Calculated properties

Formula  Space group  System  Theory  Remark  Result
bilayer of H-WSTe (Te-W-S from the bottom) on WSe2 sliding from AbA BcB to AbA CaC stacking  -  sites lettered from the bottom, anions in capitals, strained to a common lattice  LDA  not checked against measurements  peak shear stress τ_peak for interlayer slip from AbA CaC stacking 620 MPa
dissociative attachment process e + GeHFCl2 → F + GeHCl2⁻ in the gas phase  -  -  B2GP-PLYP-D3(BJ)//ωB97X-D3(BJ)  not checked against measurements  thermochemical threshold at 0 K 2.30 eV
[Ge(OH)3]⁻ anion in water  -  trigonal pyramidal, singlet  B3LYP-D4/C-PCM with no outer waters  -  shortest Ge–OH bond length 1.905 Å; longest Ge–OH bond length 1.927 Å
indium zinc oxide (amorphous, 1 In per 1 Zn)  -  O atom (neighbours Zn at 1.97 Å (which has 4 O), In at 2.05 Å (5 O), In at 2.11 Å (6 O); 2.39 Å from the defect) at interstitial H (charge 0; as H on metal; nearest metals Zn at 1.8 Å, Zn at 1.8 Å, In at 2.9 Å, In at 3.0 Å and Zn at 3.2 Å)  HSE06 on r²SCAN geometries  a learned potential made the glass; the structure isn't a minimum in HSE06; this form is never the stable one in HSE06  s-projected atomic spin population (PAW sphere) 0.004 electrons; p-orbital spin population in the atom's PAW sphere 0.137 electrons
the reaction Ir(cyclo[C(CHCH3)CHCHCHCH])(cod)* → Ir(cod)* + cyclo[C(CHCH3)CHCHCHCH]* on Al/Ir-terminated IrAl(110)  -  cod: 1,5-cyclooctadiene  harmonic transition-state theory on rev-vdW-DF2  this method missed its lab check on barriers  log10(kf/s⁻¹) at 200 °C 12.3; log10(kf/s⁻¹) at 300 °C 12.6; log10(kf/s⁻¹) at 400 °C 12.8; log10 of the backward rate constant in site⁻¹ s⁻¹ at 300 °C and unit coverages 2.9
wurtzite BeO  P6_3mc  copper atom occupying a beryllium lattice site (Cu_Be)  r2SCAN  -  shortest Cu–O bond length, q = -3 1.97 Å; distance of the Cu atom from the lattice site, charge -3 0.17 Å
4-layer stack of BN in Ab Ba Ab Ba stacking  -  sites lettered from the bottom, anions in capitals  optB86b-vdW  not checked against measurements  VBM relative to the vacuum level above -5.994 eV; CBM vs. vacuum (top surface) -1.731 eV
adsorbed CHC layer on Si-terminated h-MoSi2(10-11)  -  1.07 nm² cell  RPBE//rev-vdW-DF2  not checked against measurements; lies above a mixture of thinner and denser layers in rev-vdW-DF2  mean formation energy per adsorbate at 5.6 per nm², against CH4(g) and H2(g) 3.61 eV
In-doped 3C-SiC (F-43m, 7.6×10²⁰ cm⁻³, 1.56% of C sites substituted)  -  periodic array of neutral dopants, at the undoped r2SCAN lattice, no spin-orbit coupling  TASK on r²SCAN geometries  not checked against measurements  doping-induced shift of the lowest level of the split valence band edge (majority spin) -0.121 eV; majority-spin spectral weight of the lowest VBM sublevel 87 %; change in energy with doping of the next-to-lowest level split from the top of the valence band, for majority spin 1.652 eV; spectral weight of the second-lowest-energy component of the split valence band maximum in the majority-spin channel 8 %
gaseous GeCl2(OtBu)  -  name: (tert-butoxo)dichlorogermanium  PBE0-D3(BJ)//ωB97X-D3(BJ)  not checked against measurements  IE_v 8.81 eV; vertical electron affinity EA_v 2.29 eV; adiabatic electron affinity (EA_a) 3.31 eV; anion VDE 4.13 eV
(101)-oriented alpha-cristobalite SiO2 with 4.9 Q3 Si-OH surface sites per nm²  -  band of the antisymmetric C-H stretch of CH3 bonded to C (2 modes per cell) at the reacting site after the step O-H* + Si(nPr)(OMe)3 → O-Si(nPr)(OMe)2* + MeOH, 1.6 nm² cell  r²SCAN+rVV10  the product may have lower forms  average length of the bonds undergoing the stretching vibration 1.094 Å; bond-parallel Cartesian force constant k∥ between the two bonded atoms 29.6 eV/Å²
HI/θ-CuAl2(001) (Al termination, F precoverage 10.9 nm⁻²)  -  1.46 nm² cell  r²SCAN+rVV10//rev-vdW-DF2  the same calculation in rev-vdW-DF2 missed its lab check on clean surfaces; the surface itself rearranges; the layer rearranges into a lower form than its reference; the search may have missed a lower arrangement of the layer; may include a further rebuilding of the surface  ΔE_ads (negative for stable adsorption) -0.03 eV
gas-phase reaction GeH3(OiPr) → GeH3(OH) + propene  -  -  CCSD(T)//PBE0-D3(BJ)  not checked against measurements  HTS − H_reactants at 298 K, single step 259.4 kJ/mol
gaseous Ni(CO)3(NCMe)  -  name: (acetonitrile)tricarbonylnickel  r²SCAN-D4//ωB97X-D3(BJ)  not checked against measurements; the double hybrid and the other functionals disagree  IE_v 7.79 eV; adiabatic ionisation energy 7.57 eV; adiabatic EA (anion relaxes to weakly associated fragments) 1.10 eV
reaction Sc(N(CH3)2)3* → Sc(CH3NCH2)(N(CH3)2)2* + H* on Al/Sc-terminated Al3Sc(111)  -  -  RPBE//rev-vdW-DF2  -  activation energy (Ea) relative to the adsorbed reactant state 0.91 eV; transition-state energy referenced to the vapour-phase reactant 0.16 eV
rutile TiO2 with 2 Sc for Ti and 1 O vacancy in 8 formula units  -  lowest arrangement found, (101) film clamped to the lattice of SnO2, space group P1  DD-PBE0 on r²SCAN+rVV10 geometries  not checked against measurements  calculated energy band gap 3.9 eV
bare α-Al2O3 (0001) substrate  -  I atom (bonded to Al of the surface) of reacted TiI4 (split into I3Ti (on Al and O) and I (on Al)), coverage 0.73 per nm²  HSE06 ΔSCF on r²SCAN+rVV10 geometries  not checked against measurements; other products may be lower  core-level I 3d5/2 binding-energy shift (relative to I bonded to Ti in gaseous titanium tetraiodide) -2.64 eV
the gas-phase dissociative electron attachment e⁻ + TaCl(NMe2) → TaCl + NMe2⁻  -  -  CCSD(T)//ωB97X-D3(BJ)  not checked against measurements; a ground state's spin is unsure  thermochemical threshold at 0 K 3.78 eV
reaction cyclo[CH(Si)CHCHCHCH]* → (Cp)* + Si* on Si-terminated PtSi(011) (axes b < a < c)  -  -  rev-vdW-DF2  not checked against measurements  ΔrE for separately adsorbed species 0.30 eV
single Cd atom on free-standing graphene with a six-atom vacancy (one ring removed) whose 6 edge atoms are substituted by N  -  -  r²SCAN+rVV10  this method missed its lab check  depth of the deepest binding site below the free-atom energy (positive if bound) 1.87 eV; energy of the Cd atom at its global minimum site, bulk Cd as reference -0.54 eV; energy of the lowest-energy site referenced to the adatom on the pristine sheet -1.69 eV
Cu on Zr's site in amorphous Cu50Zr50  -  mean over sites  r2SCAN  a learned potential made the glass  Bader partial charge of copper -0.47 e; Cu Bader volume 16.5 Å3; local magnetic moment of Cu 0.0 μB; shortest interatomic distance from Cu 2.58 Å
a shorted capacitor of polar (Pca21) Hf0.5Zr0.5O2 (111) between Ru(0001) electrodes  -  6 cation planes thick, ordered alloy, hcp Ru strained to fit the film, abrupt single-domain model, polarization counted from cubic fluorite, with 1/2 O added for each outermost cation at its top interface  PBEsol on r²SCAN+rVV10 geometries  not checked against measurements; such voltages were far off in lab checks, mostly with the wrong sign  built-in potential at zero displacement field (top minus bottom electron barrier) 0.33 V
an isolated pair of neutral Lu and Ir atoms  -  lowest electronic state found, relative to the separate atoms  scalar-relativistic MP2  not checked against measurements; lacks spin-orbit coupling, which matters here; less sure, as one determinant describes the pair poorly  interaction energy at a separation of 1.2 Å 92.83 eV; interaction energy at a separation of 1.3 Å 54.02 eV; interaction energy at a separation of 1.4 Å 30.11 eV
monoclinic ZrO2  P21/c  N on O's site next to interstitial H, charge +2, on the O site with 3 Zr at 2.05 to 2.16 Å  r2SCAN  -  O Bader charge (one atom, 4.2 Å from the defect center) -1.35 e; O Bader charge (one atom, 4.8 Å from the defect center) -1.34 e; O Bader charge (one atom, 4.9 Å from the defect center) -1.34 e